Computed values

At the PBEsol level, Al8Pt2Rh3Ir3 (C2/m, #12) shows a formation enthalpy of -1.0 eV per atom.

According to r2SCAN, In3AlY4O12 (P-1, #2) has a formation enthalpy of -3.0 eV per atom.

At the PBEsol level, SiGe8C (R3m) shows a formation enthalpy of 0.3 eV per atom.

According to MACE-MPA-0 (machine-learned potential), RuLaC2 (Cmcm, #63) has a formation enthalpy of -0.3 eV per atom.

According to PBEsol, Al4Au2PtPdSr2 (Amm2, #38) has a formation enthalpy of -0.8 eV per atom.

At the PBEsol level, LiF2H (R-3m, #166) shows a formation enthalpy of -2.4 eV per atom. In the lab, LiF2H (R-3m) shows a formation enthalpy of -945.3 kJ/mol, or -2.449 eV/atom (298 K).

At the r2SCAN level, AlGa4NSb4 (R3m) shows a formation enthalpy of 0.0 eV per atom.

According to PET-OMat-S (machine-learned potential), BiSn2Cu (P21/m, #11) (remark: doubtful) has a formation enthalpy of 0.1 eV per atom.